Q: What does LAK on r2SCAN geometries give for an H atom (of a hydroxyl; nearest O at 0.998 and 1.67 Å; its O has Ga at 1.85 Å (which has 4 O), In at 2.15 Å (3 O)) at interstitial H (charge -1; as a hydroxyl; nearest metals Ga at 2.5 Å, Zn at 2.5 Å, In at 2.7 Å, Zn at 3.0 Å and In at 3.1 Å) in a-InGaZnO4 (low density, 5.24 g/cc) (remark: such values missed their lab check, which had only other elements; a learned potential made the glass; it may ionize in a larger cell; metals trap two of the electrons, and in HSE06 such forms are almost never as stable as charge +1; includes a lasting rearrangement of the glass)?
A: The quadrupolar coupling C_Q(²H) is 0.195 MHz and the electric-field-gradient (EFG) asymmetry η is 0.13.